Computed values

The reaction GaCl3(g) + H* → GaCl2* + HCl(g) (exchange with a surface group; the two bonds swap partners) at a surface Si atom on hydrogen-terminated Si(001)-2×1 surface (slab model with a 2.36 nm² lateral cell) was studied in transition-state theory on ωB97M-V//r2SCAN+rVV10 with a CCSD(T) cluster correction (remark: not checked against measurements), where its log10 of the rate constant of crossing the barrier in s⁻¹ (from the adsorbed state, 800 °C) equals 6.5 and its log10 of the rate constant of crossing the barrier in s⁻¹ (from the adsorbed state, 1000 °C) equals 7.5.